Task: estimate the M08-HX result for ordered AgBTe$_{0.25}$S$_{0.25}$Se$_{1.5}$ [P1].
Answer: median of the optical transition energies 8.021 eV

Task: estimate the r²SCANh result for Ge$_{2}$O$_{3}$ [R$\bar{3}$].
Answer: median of the optical transition energies 9.005 eV

Task: estimate the mBJ result for beta-cristobalite silicon dioxide [I$\bar{4}$2d].
Answer: median of the optical transition energies 17.50 eV

Q: What does B1WC give for iron trialuminide (FeAl$_{3}$) [P4$_{2}$/mnm]?
A: The median of the optical transition energies is 4.065 eV.

Task: estimate the B3LYP result for Si2N2O [Cmc21].
Answer: median of the optical transition energies 13.08 eV

Task: estimate the HSE06 result for ordered Sr$_{0.5}$Ca$_{0.5}$ZrO$_{3}$ [Pmn2$_{1}$].
Answer: median of the optical transition energies 10.14 eV

Task: estimate the rev-vdW-DF2 result for Mg$_{2}$SbAsSe$_{6}$ [R3].
Answer: median of the optical transition energies 3.340 eV and enthalpy of mixing ΔH$_{mix}$ from the R$\bar{3}$ end members MgSbSe$_{3}$ and MgAsSe$_{3}$ 2.011 meV/atom

Task: estimate the r²SCAN+D3(BJ) result for SrInGaS$_{4}$ [I222].
Answer: median of the optical transition energies 6.515 eV

Q: What does B3PW91 give for beryllium sulphide (BeS) [P4$_{2}$/mnm]?
A: The median of the optical transition energies is 8.946 eV.

Q: What does HSE06 give for Mg3SnSTe3 [Cm]?
A: The median of the optical transition energies is 4.164 eV.

Q: What does HSE06 give for Ba$_{2}$MgH$_{6}$ [P$\bar{3}$m1]?
A: The median of the optical transition energies is 7.242 eV.

Q: What does r2SCAN give for ordered K$_{0.5}$Na$_{0.5}$AgI$_{2}$ [I222]?
A: The median of the optical transition energies is 6.628 eV.